Computed values

PBEsol + Boltzmann transport with a constant mean free path gives BaAu5 (space group #191) (crystal structure from r2SCAN) (remark: the same calculation in r2SCAN missed its lab check; a component's sign depends on the scattering that is assumed; so anisotropic that a polycrystal's value can lie far from the mean) an ordinary weak-field Hall coefficient at 295 K (negative if electron-like) (field along a) of -0.519 ×10⁻¹⁰ m³/C, an ordinary weak-field Hall coefficient at 295 K (negative if electron-like) (field along c) of -2.73 ×10⁻¹⁰ m³/C and an ordinary weak-field Hall coefficient at 295 K (negative if electron-like) (averaged over directions) of -1.25 ×10⁻¹⁰ m³/C.
HSE06 on r2SCAN geometries predicts that an O atom (bonded to 3 In and 1 Ga; 3.56 Å from the defect) at interstitial H (charge -1; as a hydroxyl; nearest metals Ga at 2.4 Å, In at 2.5 Å, Zn at 2.6 Å, In at 2.7 Å and Zn at 2.7 Å) in a-InGaZnO4 (cooling rate 270 K/ps) (remark: such values missed their lab check; a learned potential made the glass; it may ionize in a larger cell; metals trap two of the electrons, and in HSE06 such forms are almost never as stable as charge +1; includes a lasting rearrangement of the glass) has a quadrupole coupling C_Q of ¹⁷O of -3.01 MHz.
scalar-relativistic PBE0 predicts that the Hg–Pb pair (neutral atoms, isolated) (pair energy minus the sum of the isolated-atom energies, lowest state found) (remark: not checked against measurements) has an interaction energy (1 Å apart) of 415.4 eV and an interaction energy (1.1 Å apart) of 268.4 eV.
ωB97M-V//PBE0-D3(BJ) predicts that the gas-phase reaction ZnH(vinyl) → ZnH + vinyl (remark: not checked against measurements) has a bond dissociation enthalpy at 298 K of 339.6 kJ/mol, a Gibbs energy of reaction at 298 K and 1 bar of 294 kJ/mol, a Gibbs energy of reaction at 500 K and 1 bar of 263 kJ/mol and a Gibbs energy of reaction at 700 K and 1 bar of 233 kJ/mol.
ωB97M-V/SMD//B3LYP-D4 gives H3PO4-assisted hydrolysis of the Si–N bond in the silicon nitride cluster model Si(NH2)2(OH)-NHSiH3 in aqueous solution (1 M etchant, 3 more waters treated explicitly, associative channel) (remark: this method missed its lab check; the vibrations don't confirm a saddle) an electronic energy of the first transition state relative to the separated reactants (Si-O forms) of -63.6 kJ/mol.
r2SCAN predicts that an O atom (bonded to 3 In and 1 Ga; 1.64 Å from the defect) at an O vacancy (charge +2; the missing O was bonded to 4 In and 1 Ga; nearest metals Ga at 2.2 Å, In at 2.2 Å, In at 2.4 Å, In at 2.5 Å and In at 2.6 Å) in amorphous oxide of In and Ga in the atomic ratio 3:1 (remark: such values missed their lab check; a learned potential made the glass; includes a lasting rearrangement of the glass) has a quadrupole coupling C_Q of ¹⁷O of 2.36 MHz and a field-gradient asymmetry η of 0.86.
r2SCAN gives the (111) intrinsic stacking fault in ZnTe (space group #216) (3% out-of-plane tensile strain, with work against the resulting constant stress counted in the energy) an expansion normal to the fault of 0.025 Å and a step in an electron's potential energy across the fault (going towards the cation face) of -0.013 eV.
PBE0-D3(BJ) predicts that the gas-phase reaction GeH3(nPr) → GeH4 + propene (remark: not checked against measurements) has a reaction enthalpy at 298 K of 110.0 kJ/mol and a reaction entropy at 298 K and 1 bar of 141 J/(mol K).
ωB97M-V//r2SCAN+rVV10 predicts that the ligand transfer F* + SiCl2(CH3)2 → Cl* + SiFCl(CH3)2, which hands Cl to a top Al atom (originally bonded to 5 F) on amorphous AlF3 (a-AlF3) (1.39 nm² supercell) (remark: not checked against measurements; one site of one small amorphous model) has an adsorption energy before reaction (negative if bound) of -1.10 eV, a reaction energy (from the separated reactants to the separated products) of -0.16 eV, a reaction energy (from the separated reactants to the adsorbed products, before desorption) of -0.60 eV and a desorption energy of the gaseous product of 0.44 eV.
r2SCAN gives interstitial H near the a-HfO2/a-Al2O3 interface (on the a-Al2O3 side, 1.4 Å from interface 2, bonds: 1 O at charge +1, 2 Hf at charge -1, Fermi level at the valence band maximum of a-HfO2, chemical potential from H2 molecules) (remark: one site in one model; not checked against measurements) a formation energy (charge +1) of -1.91 eV.
LAK on r2SCAN geometries gives a Zn atom (bonded to 3 O; to 4 O without the defect; 1.66 Å from the defect) at an O vacancy (charge 0; the missing O was bonded to 4 Zn; nearest metals Zn at 1.4 Å, Zn at 1.7 Å, Zn at 2.1 Å, Zn at 2.5 Å and Zn at 3.6 Å) in amorphous oxide of In and Zn in the atomic ratio 1:5 (remark: such values missed their lab check; a learned potential made the glass) a quadrupole coupling C_Q of ⁶⁷Zn of -16.6 MHz.
LAK gives YMgIn (space group #189) (crystal structure from r2SCAN) a ballistic conductance per area (across the (0001) plane) of 0.134 ×10¹⁵ S/m², a ballistic conductance per area (across the (10-10) plane) of 0.0676 ×10¹⁵ S/m², a ballistic conductance per area (across the (11-20) plane) of 0.0651 ×10¹⁵ S/m² and a ballistic conductance per area (across the (10-11) plane) of 0.118 ×10¹⁵ S/m².